Crystal  Symmetry  Case  Functional  Remark  Ionization energy [eV]
orthorhombic tellurium dioxide (100)  #46  10.4 Å film  MS1  doubtful: the cells may differ in a second way, such as a distortion that only some of them made, so their differences needn't come from the stated change  6.8